Simulation summary

Formula	Space group	System	Theory	Remark	Surface energy γ [J/m2]
BiInS2	Cmcm	(122) surface	r²SCAN+rVV10	-	0.35
Nd3Fe3Sc2O12	Ia-3d	(110) surface	r²SCAN+U	perhaps lowered by a distortion	2.00
PbMg8Hg16Cd7S32	I-42m	(114) surface	r2SCAN meta-GGA	-	0.33
SrCa2Ag	#63	(0 1 0) face	r2SCAN meta-GGA	-	0.42
Sr3As4	#43	(1 1 1) face	r²SCAN+rVV10	-	0.68
CuAl2-type Ta2Ni	-	(1 0 1) face, spin-unpolarized	r2SCAN meta-GGA	-	3.00
Ca3MoO6	#148	(12-32) face	r²SCAN+rVV10	-	1.20
Hf4Se	#122	(0 0 1) face	r2SCAN meta-GGA	-	1.57
BaSiF6	#216	(5 5 1) face	r2SCAN meta-GGA	-	0.32
Ca16Ge15O46(CO2)	#2	(0 1 -2) face	r2SCAN meta-GGA	-	0.96
Er3Rh2In3	#189	(30-31) face	r2SCAN meta-GGA	-	1.24
Nb6Cr7	R-3m	(10-14) surface	r2SCAN meta-GGA	-	2.47